With TASK, we obtain for an O monovacancy near the interface of SnO(001) capped with amorphous Al2O3 (distance to interface 2 = 2.6 Å, in a-Al2O3, Al coordination number 3) (remark: one site in one model; shallow levels aren't counted) a stable charge across the gap of SnO of 0.00 e.